At the r²SCAN+rVV10 level, an isolated slab with 8 metal-atom layers built from bulk P42/nmc HfO2 in the (112) orientation (orientation referred to a 3.6 Å × 3.6 Å × 5.2 Å cell, in-plane strain εxx = εyy = -3%, uncovered faces) (remark: this method missed its lab check; it may have no barrier to the lower form; only metastable) shows a surface relaxation of the metal-layer spacing d_1,2 compared with the bulk crystal (first layer outermost, mean of both surfaces) of -13.6 %, a surface relaxation of the metal-layer spacing d_2,3 compared with the bulk crystal (first layer outermost, mean of both surfaces) of 3.8 %, a surface relaxation of the metal-layer spacing d_3,4 compared with the bulk crystal (first layer outermost, mean of both surfaces) of 3.3 % and a surface relaxation of the metal-layer spacing d_4,5 compared with the bulk crystal (first layer outermost, mean of both surfaces) of -2.3 %.

According to r²SCAN+rVV10, an unsupported (001) nanosheet comprising 6 cationic layers of m-ZrO2 (P21/c) (replacement of 3 O by 2 N at an areal density of 1 per 27 Å² on each face) (remark: not checked against measurements) has a surface relaxation of the metal-layer spacing d_1,2 compared with the bulk crystal (first layer outermost, mean of both surfaces) of -6.8 %, a surface relaxation of the metal-layer spacing d_2,3 compared with the bulk crystal (first layer outermost, mean of both surfaces) of 0.3 % and a surface relaxation of the metal-layer spacing d_3,4 compared with the bulk crystal (first layer outermost, mean of both surfaces) of 1.1 %.

According to r²SCAN+rVV10, a freestanding Hf0.5Zr0.5O2 membrane with (100) faces and 8 cation layers, derived from the polar oIII polymorph (Pca2_1) (P ∥ c, alt. Hf/Zr planes, O swapped for 2 F on both sides, 2× per side per 26 Å²) (remark: not checked against measurements) has an interlayer relaxation between cation layers 1 and 2 relative to the bulk (numbered from the positive polar surface) of 0.9 %, an interlayer relaxation between cation layers 2 and 3 relative to the bulk (numbered from the positive polar surface) of 0.0 %, an interlayer relaxation between cation layers 3 and 4 relative to the bulk (numbered from the positive polar surface) of 0.0 %, an interlayer relaxation between cation layers 4 and 5 relative to the bulk (numbered from the positive polar surface) of 0.0 %, an interlayer relaxation between cation layers 5 and 6 relative to the bulk (numbered from the positive polar surface) of 0.0 % and an interlayer relaxation between cation layers 6 and 7 relative to the bulk (numbered from the positive polar surface) of 0.0 %.